Simulation summary

We ran HSE06 hybrid DFT on tetragonal ZnAg$_2$SiTe$_4$ (I-4) and found that its calculated lowest direct bandgap is 1.56 eV, its ρ is 5.65 g/cm³ and its signed distance to the hull of all other phases (positive above) is -17 meV/atom.

We ran r2SCAN meta-GGA on monoclinic YBaKS$_3$ (C2/m) and found that its net magnetization is 0.0 μB/atom.

When orthorhombic NbPTe (Immm) is calculated with r2SCAN+rVV10, the average volume per atom is 20 Å3/atom.

When hexagonal W$_2$VTlSe$_6$ (P-62m) (temperature: 300) is calculated with Boltzmann equation in PET-MAD, on a structure that the potential relaxed and DFT didn't, the coherence (tunnelling) conductivity normalised to total κ$_L$ at 300 K (BTE, MLIP force constants) is 1.41 %, the fractional four-phonon scattering rate Γ$_4$/Γ$_{tot}$ of heat-carrying phonons at 300 K from the Boltzmann transport equation (BTE) using an ML interatomic potential is 8.0 %, the cutoff MFP giving half of the total lattice thermal conductivity at 300 K by the BTE with a machine-learned force field is 33.2 nm, the lattice thermal conductivity along the a axis at 300 K from the Boltzmann transport equation with a machine learning interatomic potential is 7.26 W m⁻¹ K⁻¹, the lattice thermal conductivity κ$_b$ at 300 K from BTE calculations with an ML potential is 7.26 W m⁻¹ K⁻¹ and the lattice thermal conductivity κ$_L$ in the c direction at 300 K from the phonon BTE with a machine learning interatomic potential is 0.63 W m⁻¹ K⁻¹.

We ran r2SCAN+rVV10 on rhombohedral MgGe$_3$Se$_4$ (R3m) and found that its net magnetization is 0.0 μB/atom.

When NZP-type BaZr$_4$P$_6$O$_{24}$ is calculated with r2SCAN meta-GGA, the formation enthalpy is -3.0 eV per atom.

When Na2TiCl6 (P-3m1) (temperature: 300) is calculated with r2SCAN+U+rVV10, the c-axis lattice thermal conductivity at 300 K from the Boltzmann transport equation with r2SCAN+U is 0.89 W m⁻¹ K⁻¹.

We ran r2SCAN meta-GGA on a tetragonal Cu$_4$KS$_3$(101) slab (P4/mmm) and found that its work function is 3.9 eV.

We ran Boltzmann equation in r2SCAN, with Pd's mass set to 54.9 on PdF2 (Pa-3) (temperature: 300, mass of: Pd, mass: 54.9) and found that its average frequency-normalised phonon broadening at 300 K from Boltzmann transport in r2SCAN with a modified mass for one element is 1.22 %, its relative coherence contribution to the lattice thermal conductivity at 300 K (BTE, r2SCAN, one element's mass changed) is 3.83 %, its four-phonon scattering fraction for heat-carrying modes at 300 K from the Boltzmann transport equation with r2SCAN and an altered atomic mass for one element is 12.4 % and its Λ$_{50}$ at 300 K (phonon BTE, r2SCAN, mass of one element changed) is 22.9 nm.

We ran r2SCAN+U on rhombohedral AlMoB$_2$O$_6$ (R-3) (temperature: 300) and found that its four-phonon scattering fraction for heat-carrying modes at 300 K from the Boltzmann transport equation with r2SCAN+U is 2.0 % and its MFP above which phonons contribute half of κ$_L$ at 300 K from the Boltzmann transport equation with r²SCAN+U is 94.4 nm.

When tetragonal TiGeVO$_6$ (P4$_2$nm) is calculated with r2SCAN+U, the shear elastic modulus is 129 GPa and the E-modulus is 327 GPa.

We ran derived from displacements and Berry phases for the dielectric response (r2SCAN+U) on cubic UNiBa$_2$O$_6$ (Fm-3m) and found that its ω$_{min}$ of the polar optical modes is 110 cm-1.

We ran DFT (PBEsol) on Mg3GeBr3 (Pm-3m) and found that its ρ is 3.80 g/cm³, its signed distance to the hull of all other phases (positive above) is 279 meV/atom and its density of states at the Fermi level is 0.73 per eV per atom.

We ran r2SCAN, from the optical spectrum on cubic Hf$_{16}$N$_{15}$ (Im-3m) and found that its Drude plasma energy ħω_p is 4.84 eV.

We ran r2SCAN meta-GGA on CsLiMg3Bi2Se (Aem2) and found that its electronic dielectric permittivity ε$_{el}$ (r2SCAN meta-GGA) is 6.77.

We ran Boltzmann equation in r2SCAN+rVV10 on orthorhombic TiPb$_{15}$O$_{17}$ (Pmm2) and found that its mean relative phonon linewidth at 300 K (BTE, r2SCAN) is 3.18 % and its isotropically averaged lattice contribution to the thermal conductivity at 300 K (vdW-corrected r2SCAN) is 3.68 W m⁻¹ K⁻¹.

When NaMgBr3 (Pnma) is calculated with a fit to the RPA's screening (on r2SCAN's bands), the inverse screening length μ is 1.20 Å⁻¹.

We ran r2SCAN+rVV10 on a tetragonal Mg$_6$GeSb(115) slab (P4/nmm) and found that its surface energy per unit area is 0.8 J/m2.

When Pb2GeTeSe2 (P3m1) is calculated with r2SCAN+rVV10, the formation enthalpy is -0.4 eV per atom.

We ran r2SCAN, quasi-harmonic to first order on monoclinic Ru$_2$Y$_5$O$_{12}$ (C2/m) and found that its r²SCAN orientation-averaged coefficient of linear thermal expansion at 300 K is 6.3 ×10⁻⁶ K⁻¹, its linear thermal expansivity α averaged from 300 K to 1000 K using the r2SCAN meta-GGA is 7.5 ×10⁻⁶ K⁻¹, its r2SCAN Grüneisen parameter γ at 300 K is 1.25 and its (∂P/∂T)_V at 300 K (r2SCAN) is 3.08 MPa/K.

We ran r2SCAN meta-GGA on tetragonal ordered Sn$_{0.5}$Ge$_{0.5}$O$_2$ (I4$_1$md) and found that its net magnetization is 0.0 μB/atom.

We ran r2SCAN meta-GGA on a cubic Nb$_2$InBaO$_6$(100) slab (Fm-3m) and found that its surface energy per unit area is 0.9 J/m2.

We ran HSE06 hybrid DFT on tetragonal Be$_2$CdTe$_3$ (P4$_2$/mnm) and found that its calculated lowest direct bandgap is 2.71 eV.

We ran r2SCAN meta-GGA on monoclinic InMg$_2$LiSb$_4$ (Pc) and found that its formation enthalpy is -0.3 eV per atom.

We ran r2SCAN meta-GGA on orthorhombic Ga$_4$InMg$_2$ (Imm2) and found that its plasma frequency anisotropy ω$_p$,mid/ω$_p$,max along the principal axes is 0.78, its planar-surface α$_s$ is 31 %, its T$_{vis}$ (daylight, 10 nm thick film) is 8 %, its −ε′/ε″ (300 nm) is 1.81, its power reflection coefficient at 300 nm is 78 % and its reflectance contrast between polarisations at 300 nm is 3 points.

When rhombohedral Ga$_3$Cu$_4$ (R3m) is calculated with r2SCAN meta-GGA, the ρ is 8.00 g/cm³, the E$_{coh}$ is 3.50 eV per atom and the density of states at the Fermi level is 0.265 per eV per atom.

When the (001) surface of CdZnIn4Sn2As8 (P-42m) is calculated with r2SCAN+rVV10, the surface energy per unit area is 0.9 J/m2.

When cubic CoMnAs (F-43m) is calculated with r2SCAN, Reuss's bound at 300 K, the Reuss bulk modulus K$_R$ at 300 K (r2SCAN) is 113.9 GPa.

We ran r2SCAN+rVV10 on orthorhombic TaLi$_3$Sb$_8$O$_{16}$ (C222) and found that its formation enthalpy is -1.8 eV per atom.

We ran r2SCAN meta-GGA on V11ReSi4 (P-42m) and found that its incompressibility is 218 GPa.

We ran phonons alone in r2SCAN, at 300 K on tetragonal ordered ScGa$_{0.5}$Al$_{2.5}$ (P4/mmm) (spin-orbit: if heavy) and found that its r2SCAN electron-phonon resistivity at 300 K, SOC-corrected where applicable is 7.43 micro-ohm cm and its electron λ$_{mfp}$ (300 K, r2SCAN, any SOC correction applied) is 19.4 nm.

When monoclinic RuTa$_2$CsTe$_3$ (P2$_1$/m) is calculated with vdW-DF3-opt2, the calculated band-gap energy is 0.0 eV.